{"formula": "rhombohedral S8Sc3Tl4U", "sg": "No. 166", "xc": "HSE06", "calculated band gap [eV]": 0.21}
{"formula": "orthorhombic BiSbSe4Tl2", "sg": "No. 74", "xc": "r2SCAN+rVV10", "calculated fundamental gap including spin–orbit effects [eV]": 0.00}